With PBEsol on rescaled r2SCAN geometries, we obtain for a free-standing (110) slab, 1.27 nm thick, of Al3Zr (zirconium trialuminide) [I4/mmm] (D0₂₃, 9 atomic layers, symmetric Al termination) (remark: this method missed its lab check on elements' work functions) a work function of 4.14 eV. With rev-vdW-DF2, we obtain for SiF adsorbed on Rh(100) (1.16 nm² surface supercell) a work function (13.8 per nm²) of 6.38 eV and a mean Bader charge per adsorbate (13.8 per nm²) of 0.94 e.